Calculations on hafnium(IV) silicate (Cmmm) with r²SCAN yield a lowest ω_opt(Γ) (< 0 if imaginary) of 149.9 cm⁻¹, an average electronic part of the relative permittivity of 4.014 and a static refractive index n(0) averaged over directions of 2.004. Measurements on HfSiO4 (phase not stated) find an electronic permittivity of 3.8.
With EAM (force field), we obtain for MgZrAg (P4/nmm) (remark: doubtful: it relaxed to a cell whose proportions differ from the given one's by over 8%) a lowest ω_opt(Γ) (< 0 if imaginary) of 81.23 cm⁻¹.
With CHGNet 0.3.0+D3(BJ) (machine-learned potential), we obtain for HoSCl (Pmmn) a lowest ω_opt(Γ) (< 0 if imaginary) of 43.22 cm⁻¹.
With SG4, we obtain for ordered Cs1.5K1.5Sb (R-3m) a lowest ω_opt(Γ) (< 0 if imaginary) of -59.11 cm⁻¹.
Calculations on SrCu2SnSb2 (P-3m1) with LDA yield a lowest ω_opt(Γ) (< 0 if imaginary) of 22.14 cm⁻¹.
Calculations on Ca3TeO6 (R-3) with MACE-MPA-0 (machine-learned potential) yield a lowest ω_opt(Γ) (< 0 if imaginary) of 142.1 cm⁻¹.
With MACE-MPA-0 (machine-learned potential), we obtain for Ga2InB2As5 (Imm2) a lowest ω_opt(Γ) (< 0 if imaginary) of 48.26 cm⁻¹.
With HSE06, we obtain for ZrIr6Al (P4/mmm) a lowest ω_opt(Γ) (< 0 if imaginary) of 92.19 cm⁻¹.
With MACE-MPA-0 (machine-learned potential), we obtain for Mg4SnO5 (I4) a lowest ω_opt(Γ) (< 0 if imaginary) of 137.8 cm⁻¹.
With PBEsol, we obtain for 2H-aluminum monophosphide (biaxially strained by -2.25% in the (0001) plane) a lowest ω_opt(Γ) (< 0 if imaginary) of 95.38 cm⁻¹, an average electronic part of the relative permittivity of 8.445, a static refractive index n(0) averaged over directions of 2.906 and a birefringence Δn (ne − no) of 0.092. Measurements on unstrained AlP (F-43m) find an electronic permittivity of 7.5 (300 K). Measurements on unstrained AlP (zincblende, F-43m) find a refractive index of 3 (at 500 nm).
With PBEsol, we obtain for TiV2Mn (Fm-3m) a lowest ω_opt(Γ) (< 0 if imaginary) of 233.7 cm⁻¹.
With PET-OMAD-S (machine-learned potential), we obtain for Nb2Mo5 (C2/m) a lowest ω_opt(Γ) (< 0 if imaginary) of 131.5 cm⁻¹.
Calculations on TiTa4W5 (P4/mmm) with EAM (force field) yield a lowest ω_opt(Γ) (< 0 if imaginary) of 52.07 cm⁻¹.
Calculations on ScNi3B2 (P6/mmm) with vdW-DF2 yield a lowest ω_opt(Γ) (< 0 if imaginary) of 116.3 cm⁻¹.
Calculations on Tl2MgBr2Cl2 (I4/mmm) with PBEsol yield a lowest ω_opt(Γ) (< 0 if imaginary) of 23.20 cm⁻¹, an average electronic part of the relative permittivity of 4.370, a static refractive index n(0) averaged over directions of 2.091 and a birefringence Δn (ne − no) of -0.005.
Calculations on PrIrSi (P4/nmm) with PET-OMat-S (machine-learned potential) yield a lowest ω_opt(Γ) (< 0 if imaginary) of 106.3 cm⁻¹.
With MACE-MPA-0 (machine-learned potential), we obtain for Mn2BiSb3 (Fmm2) a lowest ω_opt(Γ) (< 0 if imaginary) of 52.07 cm⁻¹.
With PBEsol, we obtain for VPbO2 (R-3m) a lowest ω_opt(Γ) (< 0 if imaginary) of 33.13 cm⁻¹.
Calculations on Y2PdMn3In4 (P-4m2) with PBEsol yield a lowest ω_opt(Γ) (< 0 if imaginary) of 37.18 cm⁻¹.
Calculations on CoPtRu6Si8 (Pm) with MACE-MPA-0 (machine-learned potential) yield a lowest ω_opt(Γ) (< 0 if imaginary) of 75.40 cm⁻¹.
With MACE-MPA-0 (machine-learned potential), we obtain for MgMn2B2 (I4/mmm) a lowest ω_opt(Γ) (< 0 if imaginary) of 119.5 cm⁻¹.
With optB88-vdW, we obtain for VCuSn2 (P4/mmm) (remark: not the ground state; doubtful) a lowest ω_opt(Γ) (< 0 if imaginary) of -31.45 cm⁻¹.
Calculations on V3InN (Cmcm) with MACE-MPA-0 (machine-learned potential) yield a lowest ω_opt(Γ) (< 0 if imaginary) of 72.00 cm⁻¹.
Calculations on MnFe4Pt3Co4 (Pmmm) with PBEsol (remark: doubtful: it relaxed to a cell whose proportions differ from the given one's by over 8%) yield a lowest ω_opt(Γ) (< 0 if imaginary) of 76.53 cm⁻¹.